Computed values

Task: estimate the r2SCAN meta-GGA result for Ba₇I₂F₁₂ (P6̄, hexagonal).
Answer: bulk elastic modulus 50 GPa

Q: What does r2SCAN meta-GGA give for Gd16Bi2O27 (C2/m)?
A: The bulk elastic modulus is 132 GPa.

Task: estimate the r2SCAN meta-GGA result for K₃W₂O₇ (I4/mmm, tetragonal).
Answer: bulk elastic modulus 115 GPa

Task: estimate the r2SCAN meta-GGA result for Pt₃Cd₇ (Imm2, orthorhombic).
Answer: bulk elastic modulus 82 GPa

Task: estimate the r2SCAN meta-GGA result for Li₃Hf₉Ni₃Pd₅PtAl₃Sn₆ (Cm, monoclinic).
Answer: bulk elastic modulus 134 GPa

Task: estimate the r2SCAN meta-GGA result for Ru₂Ta₃O₁₀ (P4₂/mnm, tetragonal).
Answer: bulk elastic modulus 262 GPa

Q: What does GGA-PBEsol give for V3Cu4 (Cmme)?
A: The bulk elastic modulus is 178 GPa.

Task: estimate the r2SCAN meta-GGA result for InO (I4/mmm, tetragonal).
Answer: bulk elastic modulus 96 GPa

Q: What does r2SCAN meta-GGA give for Hf₂Pd₄Pt₉ (Cmmm, orthorhombic)?
A: The bulk elastic modulus is 227 GPa.

Q: What does r2SCAN meta-GGA give for Sr₅Bi₂SnO₁₂ (P2₁/c, monoclinic)?
A: The bulk elastic modulus is 118 GPa.

Task: estimate the r²SCAN+rVV10 result for NaGaOS (Cmc2₁, orthorhombic).
Answer: bulk elastic modulus 52 GPa

Task: estimate the r2SCAN meta-GGA result for MgNb2O6 (Pbcn).
Answer: bulk elastic modulus 150 GPa

Task: estimate the r2SCAN meta-GGA result for Cu₃S₂ (Ia3̄, cubic).
Answer: bulk elastic modulus 93 GPa

Task: estimate the r2SCAN meta-GGA result for CoPt₃ (Cmmm, orthorhombic).
Answer: bulk elastic modulus 254 GPa

Task: estimate the r2SCAN meta-GGA result for Th₃SnO₇ (P4/nmm, tetragonal).
Answer: bulk elastic modulus 90 GPa

Q: What does r2SCAN meta-GGA give for LaPd₅Sb (R3̄, rhombohedral)?
A: The bulk elastic modulus is 132 GPa.

Q: What does r2SCAN meta-GGA give for Co3Ni2Ga4Ge2 (Immm)?
A: The bulk elastic modulus is 154 GPa.

Q: What does r2SCAN meta-GGA give for CaNb3C3 (I4132)?
A: The bulk elastic modulus is 183 GPa.

Q: What does r2SCAN meta-GGA give for CdGa₂SiAs₄ (I4̄2m, tetragonal)?
A: The bulk elastic modulus is 70 GPa.

Q: What does r2SCAN meta-GGA give for Tc8NiPd (Amm2)?
A: The bulk elastic modulus is 297 GPa.

Q: What does r2SCAN meta-GGA give for Pd₃Hg₇ (Im3̄m, cubic)?
A: The bulk elastic modulus is 68 GPa.

Q: What does r²SCAN+U give for MoBO₃ (R3̄c, rhombohedral)?
A: The bulk elastic modulus is 192 GPa.

Q: What does r2SCAN meta-GGA give for CsLa4Al2Si8 (P-3m1)?
A: The bulk elastic modulus is 61 GPa.

Q: What does r2SCAN meta-GGA give for Mg₃VS₄ (Cmmm, orthorhombic)?
A: The bulk elastic modulus is 84 GPa.

Task: estimate the r2SCAN meta-GGA result for GaCrMo₂O₈ (Immm, orthorhombic).
Answer: bulk elastic modulus 239 GPa

Task: estimate the r2SCAN meta-GGA result for ScAl₃O₆ (R3, rhombohedral).
Answer: bulk elastic modulus 228 GPa

Q: What does r2SCAN meta-GGA give for Pd₂Al (I4/mmm, tetragonal)?
A: The bulk elastic modulus is 169 GPa.

Q: What does r2SCAN meta-GGA give for Mn₃Fe₉Si₄ (Amm2, orthorhombic)?
A: The bulk elastic modulus is 130 GPa.

Task: estimate the r2SCAN meta-GGA result for K₂Nb₅O₈ (P4/mmm, tetragonal).
Answer: bulk elastic modulus 120 GPa

Q: What does r2SCAN meta-GGA give for Ti₃GeSi₂ (Pnma, orthorhombic)?
A: The bulk elastic modulus is 149 GPa.

Q: What does r²SCAN+rVV10 give for Ba₃Hf₂O₇ (I4/mmm, tetragonal)?
A: The bulk elastic modulus is 140 GPa.

Task: estimate the r²SCAN+U result for MnAu₂TeO₆ (C2, monoclinic).
Answer: bulk elastic modulus 89 GPa